First-principles data

Formula & System & Functional & Remark & Result \\
\hline
H2 adsorbed on bare Ni(111) & coverage 1.20 per nm², reacted: split into 2 × H (on Ni), 1 H-H bond opened & RPBE & the same calculation in r2SCAN+rVV10 missed its lab check; other products may be lower & reactive adsorption energy from the gas (negative if exothermic) -0.76 eV \\
NO on chlorinated monoclinic HfO2(-111) with 2.3 singly coordinated (terminal) and 6.9 bridging Cl per nm² & non-dissociative adsorption, θ = 0.76 nm⁻² & rev-vdW-DF2//r2SCAN+rVV10 & not checked against measurements & adsorption energy (negative if bound) -0.18 eV \\
six-coordinate site of α-AlF3(01-12) & ligand transfer F* + HCl → Cl* + HF, which hands Cl to a top Al atom (originally bonded to 6 F), simulation cell with a 1.92 nm² cross-section parallel to the surface & r2SCAN+rVV10 & not checked against measurements & energy of the most strongly bound state found (relative to the separated reactants) -1.30 eV; reaction energy (from the most strongly bound state found to the separated products) 1.66 eV \\
(101) face of alpha-cristobalite SiO2 carrying 4.9 hydroxyls per square nanometre as single silanols & C atom (in C4H12NOSi; bonded to N and 3 C) of the adsorbed product of the step O-SiH2(NHtBu)* + OH → O-SiH(NHtBu)(OH)* + H (earlier: SiH2(NHtBu)2 binds at O-H and loses NHtBu as tBuNH2), coverage 0.61 × 10¹⁴ cm⁻² & PBEsol ΔSCF on r2SCAN+rVV10 geometries & its lab check passed, but had no case like this; the product may have lower forms & core-level C 1s binding energy (from the vacuum level of the adsorbate-free surface, calibrated to one measured line) 291.69 eV \\